Compound & Symmetry & Theory & Result \\
\hline
YNi2 & Fd-3m & r²SCAN & share of sunlight that a flat surface absorbs 37 %; plasmonic quality −ε1/ε2 at 633 nm 0.24; reflectance at 633 nm 64 %; transmittance of daylight through a film 10 nm thick 20 %; contrast of the reflectance between polarisations at 633 nm 0 points; mean ε2 of the transitions between bands from 800 to 2500 nm 52.6 \\
Hf3 Si2 & P4/mbm & r²SCAN & share of sunlight that a flat surface absorbs 48 %; plasmonic quality −ε1/ε2 at 633 nm 0.00; reflectance at 633 nm 49 %; contrast of the reflectance between polarisations at 633 nm 0 points; ratio of the second-greatest to the greatest of the three principal plasma energies 0.82 \\
Pd5 Ti3 & P4/mmm & r²SCAN & share of sunlight that a flat surface absorbs 48 %; plasmonic quality −ε1/ε2 at 633 nm 0.00; reflectance at 633 nm 47 %; transmittance of daylight through a film 10 nm thick 20 %; contrast of the reflectance between polarisations at 633 nm 11 points; ratio of the second-greatest to the greatest of the three principal plasma energies 1 \\
BaNb7O9 & P4/mmm & r²SCAN & share of sunlight that a flat surface absorbs 53 %; transmittance of daylight through a film 200 nm thick 0.0 %; ratio of the second-greatest to the greatest of the three principal plasma energies 1 \\
Al2 Ga3 Sc1 & P4/mmm & r²SCAN & share of sunlight that a flat surface absorbs 25 %; plasmonic quality −ε1/ε2 at 633 nm 0.55; reflectance at 633 nm 74 %; transmittance of daylight through a film 10 nm thick 10 %; contrast of the reflectance between polarisations at 633 nm 1 points; ratio of the second-greatest to the greatest of the three principal plasma energies 1 \\
Ga2 Pd3 Sr1 & P6/mmm & r²SCAN & share of sunlight that a flat surface absorbs 37 %; plasmonic quality −ε1/ε2 at 800 nm 0.77; reflectance at 800 nm 67 %; transmittance of daylight through a film 10 nm thick 37 %; contrast of the reflectance between polarisations at 800 nm 29 points \\
N2 Sb1 Th2 & I4/mmm & r2SCAN+rVV10 & share of sunlight that a flat surface absorbs 61 %; plasmonic quality −ε1/ε2 at 633 nm 0.00; reflectance at 633 nm 16 % \\
Al1 Cu2 Mg1 & P6$_{3}$/mmc & r²SCAN & share of sunlight that a flat surface absorbs 30 %; plasmonic quality −ε1/ε2 at 250 nm 1.04; reflectance at 250 nm 60 %; transmittance of daylight through a film 10 nm thick 18 %; contrast of the reflectance between polarisations at 250 nm 6 points; ratio of the second-greatest to the greatest of the three principal plasma energies 1 \\
Pb2 Sn1 Sr1 & P3m1 & r²SCAN & share of sunlight that a flat surface absorbs 25 %; plasmonic quality −ε1/ε2 at 532 nm 1.09; reflectance at 532 nm 75 %; transmittance of daylight through a film 10 nm thick 19 %; contrast of the reflectance between polarisations at 532 nm 4 points \\
Au3Cd5 & I4/mcm & r²SCAN & share of sunlight that a flat surface absorbs 20 %; plasmonic quality −ε1/ε2 at 633 nm 1.33; reflectance at 633 nm 82 %; transmittance of daylight through a film 10 nm thick 17 %; contrast of the reflectance between polarisations at 633 nm 2 points; ratio of the second-greatest to the greatest of the three principal plasma energies 0.99 \\
PdSbAs & P213 & r²SCAN & share of sunlight that a flat surface absorbs 41 %; plasmonic quality −ε1/ε2 at 800 nm 0.00; reflectance at 800 nm 60 %; transmittance of daylight through a film 10 nm thick 13 %; contrast of the reflectance between polarisations at 800 nm 0 points \\
Hg4 I1 & P6/mmm & r2SCAN+rVV10 & share of sunlight that a flat surface absorbs 53 %; plasmonic quality −ε1/ε2 at 633 nm 0.00; reflectance at 633 nm 48 %; transmittance of daylight through a film 10 nm thick 47 %; contrast of the reflectance between polarisations at 633 nm 42 points; ratio of the second-greatest to the greatest of the three principal plasma energies 0.19 \\
Cd1 Pt1 & P4/mmm & r²SCAN & share of sunlight that a flat surface absorbs 35 %; plasmonic quality −ε1/ε2 at 633 nm 0.39; reflectance at 633 nm 60 %; transmittance of daylight through a film 10 nm thick 31 % \\
LuTe & P63/mmc & r2SCAN+rVV10 & share of sunlight that a flat surface absorbs 55 %; plasmonic quality −ε1/ε2 at 633 nm 0.28; reflectance at 633 nm 50 %; transmittance of daylight through a film 10 nm thick 53 %; contrast of the reflectance between polarisations at 633 nm 7 points \\
Mo3 Pb4 Y2 & Immm & r²SCAN & share of sunlight that a flat surface absorbs 42 %; plasmonic quality −ε1/ε2 at 250 nm 0.58; reflectance at 250 nm 58 %; transmittance of daylight through a film 10 nm thick 15 %; contrast of the reflectance between polarisations at 250 nm 2 points; ratio of the second-greatest to the greatest of the three principal plasma energies 0.91 \\
Cd1 Pd2 Sr2 & Immm & r²SCAN & share of sunlight that a flat surface absorbs 41 %; plasmonic quality −ε1/ε2 at 633 nm 0.25; reflectance at 633 nm 47 %; transmittance of daylight through a film 10 nm thick 42 %; contrast of the reflectance between polarisations at 633 nm 22 points; ratio of the second-greatest to the greatest of the three principal plasma energies 0.83 \\
Li4 Pd1 Pt1 & P6/mmm & r²SCAN & share of sunlight that a flat surface absorbs 40 %; plasmonic quality −ε1/ε2 at 633 nm 0.00; reflectance at 633 nm 56 %; transmittance of daylight through a film 10 nm thick 27 % \\
Ba1 Pb3 Sn2 & P$\bar{3}$m1 & r²SCAN & share of sunlight that a flat surface absorbs 30 %; plasmonic quality −ε1/ε2 at 800 nm 0.28; reflectance at 800 nm 66 %; transmittance of daylight through a film 10 nm thick 17 %; contrast of the reflectance between polarisations at 800 nm 18 points \\
fluorite-type AuIn$_{2}$ & - & r²SCAN & share of sunlight that a flat surface absorbs 24 %; plasmonic quality −ε1/ε2 at 633 nm 0.08; reflectance at 633 nm 63 %; transmittance of daylight through a film 10 nm thick 11 % \\
Ir1 Mg2 Sn2 & I4$_{1}$/amd & r²SCAN & share of sunlight that a flat surface absorbs 48 %; plasmonic quality −ε1/ε2 at 633 nm 0.00; reflectance at 633 nm 42 %; transmittance of daylight through a film 10 nm thick 29 %; contrast of the reflectance between polarisations at 633 nm 0 points; ratio of the second-greatest to the greatest of the three principal plasma energies 1 \\
Y2PtAg & Fm-3m & r²SCAN & share of sunlight that a flat surface absorbs 38 %; plasmonic quality −ε1/ε2 at 633 nm 1.09; reflectance at 633 nm 58 %; transmittance of daylight through a film 10 nm thick 62 % \\
As2 Ca1 Ni2 Sc1 & P6$_{3}$/mmc & r²SCAN & share of sunlight that a flat surface absorbs 57 %; plasmonic quality −ε1/ε2 at 633 nm 0.00; reflectance at 633 nm 40 %; transmittance of daylight through a film 10 nm thick 32 %; contrast of the reflectance between polarisations at 633 nm 10 points; mean ε2 of the transitions between bands from 800 to 2500 nm 8.0 \\
In4 Sn1 & I4/m & r2SCAN+rVV10 & share of sunlight that a flat surface absorbs 11 %; plasmonic quality −ε1/ε2 at 633 nm 2.10; reflectance at 633 nm 88 %; transmittance of daylight through a film 10 nm thick 13 %; contrast of the reflectance between polarisations at 633 nm 3 points; mean ε2 of the transitions between bands from 800 to 2500 nm 54.3 \\
Ca1 Hg1 Na2 & P4mm & r2SCAN+rVV10 & share of sunlight that a flat surface absorbs 17 %; plasmonic quality −ε1/ε2 at 555 nm 3.03; reflectance at 555 nm 82 %; transmittance of daylight through a film 10 nm thick 65 %; contrast of the reflectance between polarisations at 555 nm 2 points; ratio of the second-greatest to the greatest of the three principal plasma energies 0.90 \\
Y3Ni & Cmcm & r²SCAN & share of sunlight that a flat surface absorbs 46 %; plasmonic quality −ε1/ε2 at 633 nm 0.00; reflectance at 633 nm 50 %; transmittance of daylight through a film 10 nm thick 29 %; contrast of the reflectance between polarisations at 633 nm 5 points; ratio of the second-greatest to the greatest of the three principal plasma energies 0.76 \\
Au1 Ca2 In1 & Fm$\bar{3}$m & r²SCAN & share of sunlight that a flat surface absorbs 29 %; plasmonic quality −ε1/ε2 at 633 nm 1.05; reflectance at 633 nm 64 %; transmittance of daylight through a film 10 nm thick 50 % \\
Pd2 Si2 Sr1 & I4/mmm & r²SCAN & share of sunlight that a flat surface absorbs 36 %; plasmonic quality −ε1/ε2 at 633 nm 1.00; reflectance at 633 nm 67 %; transmittance of daylight through a film 10 nm thick 51 %; contrast of the reflectance between polarisations at 633 nm 18 points; mean ε2 of the transitions between bands from 800 to 2500 nm 25.8 \\
C1 Re2 Si2 Th2 & C2/m & r²SCAN & share of sunlight that a flat surface absorbs 50 %; plasmonic quality −ε1/ε2 at 800 nm 0.00; reflectance at 800 nm 51 %; transmittance of daylight through a film 10 nm thick 22 %; contrast of the reflectance between polarisations at 800 nm 9 points \\
indium bismuthide & P4/nmm & r²SCAN & share of sunlight that a flat surface absorbs 27 %; plasmonic quality −ε1/ε2 at 1550 nm 0.00; reflectance at 1550 nm 66 %; contrast of the reflectance between polarisations at 1550 nm 5 points; ratio of the second-greatest to the greatest of the three principal plasma energies 1 \\
Ge2 Ru2 Y1 & I4/mmm & r²SCAN & share of sunlight that a flat surface absorbs 50 %; plasmonic quality −ε1/ε2 at 633 nm 0.00; reflectance at 633 nm 47 %; transmittance of daylight through a film 10 nm thick 30 %; contrast of the reflectance between polarisations at 633 nm 5 points; mean ε2 of the transitions between bands from 800 to 2500 nm 21.1 \\
LuTe2 & P4/nmm & r2SCAN+rVV10 & share of sunlight that a flat surface absorbs 52 %; plasmonic quality −ε1/ε2 at 633 nm 0.00; reflectance at 633 nm 29 %; transmittance of daylight through a film 10 nm thick 62 %; contrast of the reflectance between polarisations at 633 nm 9 points \\
Hg4 Mg5 Sb1 & P4/mmm & r2SCAN+rVV10 & share of sunlight that a flat surface absorbs 12 %; plasmonic quality −ε1/ε2 at 633 nm 3.01; reflectance at 633 nm 89 %; transmittance of daylight through a film 10 nm thick 31 %; contrast of the reflectance between polarisations at 633 nm 15 points \\